Calculated properties

1. MgCo2BiO6 in R3, neutral Co-on-Mg antisite, 40-atom cell, from the pure elements: DFT (PBEsol) (remark: doubtful) formation enthalpy 4.18 eV
2. β-gallia: GLLB-SC calculated max. energy gap near EF 4.626 eV, calculated electronic gap between occupied and empty levels 4.626 eV [experimental value: band gap 4.9 eV (monoclinic)]
3. lanthanum titanium trioxide (LaTiO3) in C2/m, (100) slab, 13.1 Å film: hybrid DFT (HSE06) (remark: doubtful: it includes the strain energy of another functional's geometry) surface energy 0.52 J/m2
4. CaLaPdAu(110) surface in F-43m, 5.1 Å film: HSEsol+SOC work function φ 2.68 eV